Simulation summary

OCH3-terminated α-cristobalite SiO2(101) (4.9 OCH3/nm²), reaction OMe* + SiMe3(NMe2) → NMe2* + SiMe3(OMe) (SiMe3(NMe2) = (dimethylamino)trimethylsilane), 1.63 nm² surface unit cell; r²SCAN+rVV10; Bader atomic charge of the O atom taking part in the reaction, at the transition state -1.44 e; Bader atomic charge of the N atom taking part in the reaction, at the transition state -1.44 e